| Formula | System | Theory | Remark | Result |
|---|---|---|---|---|
| amorphous InGaZnO4 | O atom (neighbours Ga at 1.87 Å (which has 4 O), Ga at 1.90 Å (4 O), In at 2.13 Å (5 O); 2.42 Å from the defect) at an O vacancy (charge +2; the missing O was bonded to 3 In and 1 Ga; nearest metals In at 2.2 Å, Ga at 2.4 Å, In at 2.4 Å, In at 2.6 Å and Ga at 3.4 Å) | r2SCAN | such values missed their lab check; a learned potential made the glass | ¹⁷O quadrupolar coupling constant C_Q 6.93 MHz; quadrupolar asymmetry 0.19 |
| amorphous In-Ga-Zn-O (In:Ga:Zn = 5:1:3) | O atom (bonded to 4 In; 3.75 Å from the defect) at an O vacancy (charge 0; the missing O was bonded to 1 Ga and 2 Zn; nearest metals Ga at 1.6 Å, Zn at 1.7 Å, Zn at 1.8 Å, In at 3.0 Å and Ga at 3.4 Å) | r2SCAN | such values missed their lab check; a learned potential made the glass | ¹⁷O quadrupolar coupling constant C_Q -1.55 MHz; quadrupolar asymmetry 0.79 |
| amorphous ternary oxide containing gallium and zinc in a mole ratio of 5 to 1 | O atom (bonded to 1 Ga and 3 Zn; 2.28 Å from the defect) at interstitial H (charge +1; as a hydroxyl; nearest metals Ga at 2.5 Å, Ga at 2.5 Å, Zn at 2.5 Å, Zn at 2.5 Å and Ga at 2.6 Å) | LAK on r2SCAN geometries | such values missed their lab check; a learned potential made the glass; includes a lasting rearrangement of the glass | ¹⁷O quadrupolar coupling constant C_Q -1.91 MHz |
| amorphous In-Ga-Zn-O (In:Ga:Zn = 2:1:1) | O atom (bonded to 1 In and 2 Ga at 1.85 to 2.14 Å), defect-free, quenched sample 6 | r2SCAN | such values missed their lab check; a learned potential made the glass | ¹⁷O quadrupolar coupling constant C_Q 4.99 MHz; quadrupolar asymmetry 0.60 |
| amorphous In-Ga-Zn-O (In:Ga:Zn = 2:1:2) | O atom (bonded to 3 In and 1 Ga at 1.92 to 2.45 Å), defect-free, quenched sample 1 | r2SCAN | such values missed their lab check; a learned potential made the glass | ¹⁷O quadrupolar coupling constant C_Q 3.15 MHz; quadrupolar asymmetry 0.40 |
| amorphous In-Ga-Zn-O (In:Ga:Zn = 2:2:1) | O atom (bonded to 1 In, 2 Ga and 1 Zn at 1.88 to 2.34 Å), defect-free, quenched sample 3 | HSE06 on r2SCAN geometries | such values missed their lab check; a learned potential made the glass | ¹⁷O quadrupolar coupling constant C_Q 3.82 MHz |
| amorphous In2O3 | O atom (bonded to 4 In; 3.90 Å from the defect) at an O vacancy holding one H (charge -1; as H on metal; the missing O was bonded to 3 In; nearest metals In at 1.4 Å, In at 1.9 Å, In at 2.3 Å, In at 3.1 Å and In at 3.8 Å) | LAK on r2SCAN geometries | such values missed their lab check; a learned potential made the glass; metals trap two of the electrons, and in HSE06 such forms are almost never as stable as charge +1 | ¹⁷O quadrupolar coupling constant C_Q 2.39 MHz |
| amorphous ternary oxide containing indium and gallium in a mole ratio of 1 to 1 | O atom (bonded to 3 In and 1 Ga; 3.44 Å from the defect) at interstitial H (charge -1; as a hydroxyl; nearest metals In at 2.4 Å, In at 2.5 Å, Ga at 2.8 Å, In at 2.9 Å and In at 3.0 Å) | HSE06 on r2SCAN geometries | such values missed their lab check; a learned potential made the glass; it may ionize in a larger cell; metals trap two of the electrons, and in HSE06 such forms are almost never as stable as charge +1; includes a lasting rearrangement of the glass | ¹⁷O quadrupolar coupling constant C_Q 2.33 MHz |